Calculated properties

Crystal, Space group, Theory, Remark, Energy of mixing from BaLa2HfO6 and BaSc2HfO6 in the R3 structure [meV/atom]
BaLaScHfO6, R3, LDA, doubtful: it includes the strain energy of another functional's geometry, -11.04